{"compound": "SiB31P32", "space_group": "R3m", "method": "r2SCAN+rVV10", "ΔHf [eV atom⁻¹]": -0.43}